compound, case, theory, remark, "base-10 logarithm of the equilibrium fractional coverage of the intact adsorbate at 250 °C, without reactions"
bare copper(111), "(cyclopentadienyl)tris(dimethylamido)hafnium adsorbed on a full inhibitor layer of thiophene (bound by thiophene → C4H3S* + ½ H2; 4.7 per nm²), less one molecule per cell,, 1.48 nm² supercell, gas pressure 10 Pa", transition-state theory on r2SCAN+rVV10, "not checked against measurements; the inhibitors move aside, over an unknown barrier; with estimated vibrations", -8.0
bare c-TaN(100) (distorted), "pentakis(dimethylamido)tantalum adsorbed on a full inhibitor layer of acetic acid (bound by AcOH → C2H3O2* + ½ H2; 5.2 per nm²), less one molecule per cell,, 1.54 nm² supercell, gas pressure 10 Pa", transition-state theory on rev-vdW-DF2//r2SCAN+rVV10, not checked against measurements; its electronic state is in doubt; the ideal slab's distortion is peculiar to this cell; with estimated vibrations, -7.8
bare ruthenium(0001), "tricarbonyl(trimethylenemethane)ruthenium adsorbed on a full inhibitor layer of (dimethylamino)dimethyl(octyl)silane (bound by SiMe2(nOct)(NMe2) → SiC12H28N* + ½ H2; 1.9 per nm²), less one molecule per cell,, 1.57 nm² supercell, gas pressure 10 Pa", transition-state theory on rev-vdW-DF2//r2SCAN+rVV10, not checked against measurements; it binds more strongly between the inhibitors; the reference layer relaxed to a lower form; with estimated vibrations, -11.1
clean TiN(100), "tricarbonyl(cycloheptatriene)molybdenum adsorbed on a full inhibitor layer of ethanol (bound by EtOH → C2H5O* + ½ H2; 6.7 per nm²), less one molecule per cell,, 1.78 nm² supercell, gas pressure 10 Pa", transition-state theory on rev-vdW-DF2//r2SCAN+rVV10, not checked against measurements; with estimated vibrations, -9.8
non-crystalline HfO₂ with 6.7 surface OH groups per square nanometer, "Hf(NO3)4 adsorbed on a full inhibitor layer of (dimethylamino)trimethylsilane (bound by SiMe3(NMe2) + H* → SiC3H9* + C2H7N; 2.5 per nm²), less one molecule per cell,, 1.19 nm² supercell, gas pressure 10 Pa", transition-state theory on HSE06-D3(BJ)//r2SCAN+rVV10, not checked against measurements; one patch of a glass that a learned potential made; with estimated vibrations, 0.0
amorphous MoO3 with 4.1 OH per nm² (a model of molybdenum's native oxide), "bis(ethylcyclopentadienyl)ruthenium adsorbed on a full inhibitor layer of butylphosphonic acid (bound by BuPO3H2 + OH* → PC4H10O3* + H2O; 3.4 per nm²), less one molecule per cell,, 1.46 nm² cell, gas at 10 Pa", transition-state theory on r2SCAN+rVV10, "not checked against measurements; may be too low, as electrons probably enter the slab's coarsely sampled conduction band; one patch of a glass that a learned potential made; the reference layer relaxed to a lower form; with estimated vibrations", -4.9
bare tungsten(110), "trimethylaluminium adsorbed on a full inhibitor layer of butanethiol (bound by BuSH → C4H9S* + ½ H2; 6.1 per nm²), less one molecule per cell,, 1.48 nm² supercell, gas pressure 10 Pa", transition-state theory on optB88-vdW//r2SCAN+rVV10, not checked against measurements; the reference layer relaxed to a lower form; with estimated vibrations, -7.3
hydroxylated monoclinic ZrO₂(1̄11) with 4.5 bridging OH nm⁻², "tetrakis(dimethylamido)zirconium adsorbed on a full inhibitor layer of butanethiol (bound by BuSH + OH* → C4H9S* + H2O; 3.0 per nm²), 1.33 nm² supercell, gas pressure 10 Pa", transition-state theory on rev-vdW-DF2//r2SCAN+rVV10, not checked against measurements; with estimated vibrations, -15.9
non-crystalline Al₂O₃ with 7.2 surface OH groups per square nanometer, "trimethylindium adsorbed on a full inhibitor layer of aniline (bound by aniline + OH* → C6H6N* + H2O; 4.5 per nm²), less one molecule per cell,, 1.11 nm² supercell, gas pressure 10 Pa", transition-state theory on HSE06-D3(BJ)//r2SCAN+rVV10, not checked against measurements; one patch of a glass that a learned potential made; the slab has a lower form; with estimated vibrations, -5.6
(101)-oriented α-cristobalite SiO₂ with surface Si–H species at an areal density of 4.9 nm⁻², "RuO4 adsorbed, 1.63 nm² supercell, gas pressure 10 Pa", transition-state theory on HSE06-D3(BJ)//r2SCAN+rVV10, "not checked against measurements; a lower, reacted state exists", -8.1
"Si(100)-(2×1), with one H on each dimer atom, carrying the product of Si-H* + Mo(NMe2)4 → Si-Mo(NMe2)3* + HNMe2", "H2 adsorbed, 1.18 nm² supercell, gas pressure 10 Pa", transition-state theory on optB88-vdW//r2SCAN+rVV10, not checked against measurements; the precursor's own reaction is doubtful, -9.6
bare molybdenum(110), "H2 adsorbed on a full inhibitor layer of 2,2,6,6-tetramethyl-3,5-heptanedione (enol) (bound by Hthd → C11H19O2* + ½ H2; 1.3 per nm²), 1.54 nm² supercell, gas pressure 10 Pa", transition-state theory on optB88-vdW//r2SCAN+rVV10, r2SCAN+rVV10 missed its lab check on layers' densities and losses; a bond of the adsorbed molecule is much longer than in the gas, -6.7
amorphous Si3N4 with 4.3 NH2 and 4.3 NH per nm², "tricarbonyl(trimethylenemethane)ruthenium adsorbed on a full inhibitor layer of pinacolborane (bound by HBpin + H* → BC6H12O2* + H2; 1.7 per nm²), less one molecule per cell,, 1.16 nm² cell, gas at 10 Pa", transition-state theory on optB88-vdW//r2SCAN+rVV10, not checked against measurements; one patch of a glass that a learned potential made; the slab has a lower form; with estimated vibrations, -5.1